Computed values

compound	space group	theory	calculated electronic band gap E_g with SOC included [eV]
rhombohedral La3O8Rb4Tl	R-3m, #166	DFT-r2SCAN	1.58